DFT results

[DFT-LDA] HfO2 (polar orthorhombic Pca2₁) doped with B on 12.5% of the cation sublattice and charge-balanced by vacancies on 3.12% of O sites, zero stress, one Hf28B4O62 SQS supercell, coherent switching, oxygen moving across the cation planes, Pbcm pathway (remark: not checked against measurements): ferroelectric switching barrier = 238.4 meV per formula unit, energy difference between the reversed and initial states at fixed dopant positions = -7.8 meV per formula unit, spontaneous polarization Ps (half the switched charge along c) = 79.7 μC/cm2
[GGA-PBEsol] gadolinium-doped wurtzite AlN (16.7% of cation sites), 0 GPa, Al40Gd8N48 quasirandom supercell, single configuration (remark: the same calculation in HSE06 missed its lab check; 4f levels left out): calculated band gap Eg (counting any defect levels) = 3.1 eV
[HSEsol] bixbyite In2O3 (Ia-3), F on O's site next to interstitial F, in its lowest form at each charge (remark: the supercell may bias an open shell's anisotropy; not checked against measurements): biaxial strain coefficient of the defect formation energy ((001) plane, tensile positive), lowest value over all orientations, charge state +1, Fermi energy at the valence-band edge = -127 meV/%, max. slope of formation energy vs. (001) biaxial tensile strain across orientational variants of the defect, q = +1, EF = VBM = -80 meV/%, dE_f/dε for uniaxial stress ∥ [110] (ε > 0 in tension, q = +1, EF = E_VBM, min. over orientations) = -86 meV/%, strain coefficient of the formation energy (tension positive) for uniaxial loading along [110] with free lateral relaxation, most positive over orientations, charge +1, Fermi level at EV = 0 meV/%
[r2SCAN+rVV10] monoclinic Hf0.5Zr0.5O2, space group P21/c, doped with gadolinium (12.5% of cation sites) and containing 3.12% compensating oxygen vacancies, epitaxially strained to the (111) plane of the polar phase at +2% biaxial strain, in its own lowest-energy orientation, single Hf14Zr14Gd4O62 SQS: effective number of nearest neighbors of O = 3.3, mean bond distance of O to its bonded neighbours = 2.137 Å
[r²SCAN] an O vacancy in a stack of monoclinic HfO2(010) between TiN(001) electrodes with 3.7 more O per nm², 9.6 Å from the electrode's outer plane at interface 2, in the monoclinic HfO2, at a site bonded to 4 Hf, 9.4×10¹³ per cm² (remark: one site in one model; includes a wider rearrangement of the stack; not checked against measurements): E_form (EF = electrode Fermi level, μ referenced to molecular O2) = 6.69 eV, scavenging energy to move this site's O into the electrode (negative if favourable), on an inner site of the electrode's N, which is pushed towards the interface or into it = 7.62 eV, energy change on transferring O from this site to a pre-existing N vacancy in the gate metal (negative if favorable) = 2.35 eV, E(O moved to nearer interface) − E(O at this site) = 4.34 eV
[r2SCAN+rVV10] one Rh atom on free-standing monolayer 1H-WS2 with two neighbouring empty S columns (remark: not checked against measurements): penetration barrier through the sheet from the landing site = 2.06 eV
[DD-r2SCAN] monoclinic zirconium dioxide (No. 14), Zr monovacancy (VZr), M_tot = 1 μ_B at q = -3, M_tot = 0 μ_B at q = -4 (remark: one charge is never the lowest (negative U); the host also self-traps holes; such values missed their lab check): vertical transition energy for radiative hole capture, initial charge state -4 = 0.78 eV, vertical hole photoionization energy of the defect in charge state -3 = 3.92 eV
[GGA-PBEsol] Hf0.5Zr0.5O2 (polar orthorhombic Pca2₁) doped with Mg on 3.12% of the cation sublattice and charge-balanced by vacancies on 1.56% of O sites, +2% biaxially strained (111) film, disorder represented by a single Zr16Hf15MgO63 SQS, concerted polarization flip along the tetragonal pathway (remark: not checked against measurements): ferroelectric switching barrier = 32.2 meV per formula unit, energy difference between the reversed and initial states at fixed dopant positions = 4.5 meV per formula unit, spontaneous polarization Ps (half the switched charge along c) = 44.8 μC/cm2
[r2SCAN+rVV10//rev-vdW-DF2] the reaction CoCp2* + O* → Co(cyclo[CCHCHCHCH])(Cp)* + OH* on Co(0001) (remark: this method puts whole depositions too far uphill; its magnetic state may differ from rev-vdW-DF2's): ΔE of reaction with adsorbates at infinite separation = -1.68 eV
[RPBE//rev-vdW-DF2] CH3CCH/β-Mo2N(001) (mixed Mo/N termination) (remark: the same calculation in rev-vdW-DF2 missed its lab check): E_ads (negative if bound) = -1.62 eV, formation energy w.r.t. CH4(g) + H2(g) = 3.35 eV
[ωB97M-V on a saddle from the learned potential OrbMol-v2] formation of Ir(SiH3)(CO)4 from IrH(CO)4 and SiH2 via gas-phase insertion (remark: not checked against measurements; DFT didn't confirm this saddle): electronic energy change from the separated reactants to the transition structure on the singlet potential energy surface = 2.0 kJ/mol
[B2GP-PLYP-D3(BJ)//ωB97X-D3(BJ)] the gas-phase ion-pair formation e⁻ + GeF(NH2) → GeF⁺ + NH2⁻ + e⁻ (remark: not checked against measurements): Eth (thermochemical, 0 K) = 10.70 eV
[r2SCAN+rVV10] p(2×1)-O/Mo(110) (0.5 ML, threefold hollow), surface Mo atom (bonded to O and 10 Mo, and to F of the adsorbate; 1.1 Å below the adsorbate-free surface's top heavy atom) beside intact adsorbed SiF4, θ = 0.89 nm⁻² (remark: partly dissociated, with a bond stretched by over 18%; at best metastable, as a reacted form is lower): interatomic distance between bonded Mo and O atoms = 2.20 Å, lower end of the Mo–Mo bond-length range = 2.56 Å, longest Mo-Mo bond distance = 3.27 Å, bond length between surface Mo and adsorbate F = 2.10 Å
[r2SCAN+rVV10] rearranged OH-terminated amorphous SiO2 after adsorption of 2.8 HCl/nm², periodic surface cell, 1.45 nm² in area (remark: a rebuilt layer, which a real surface needn't reach; one patch of a glass that a learned potential made): broken back-bond count per simulation cell = 1
[PBEsol on HSE06 geometries] c-silicon, interstitial Tc (Tc_i), charge -1, spin 1, about Td symmetry, nucleus: Si with 4 Si at 2.35 to 2.38 Å and 1 Tc at 2.72 Å, 2.72 Å from the atom with the most spin, mean of 6 alike (remark: sensitive to the k-mesh; the isotropic part lacks core polarization): A_iso(²⁹Si) = 5.22 MHz, anisotropic part b of the silicon-29 hyperfine interaction (where A∥ = a + 2b) = -0.07 MHz
[BEEF-vdW on rev-vdW-DF2 geometries] bare W(110), ordered monolayer of the carboxylic acid C11H5F17O2 (R-COOH → RCOO* + ½ H2, R = 1H,1H,2H,2H-perfluorodecyl), 2.36 molecules per nm², 1 per cell (remark: this kind of calculation missed its lab check; such changes were mostly too negative): work function change upon coating = -1.30 eV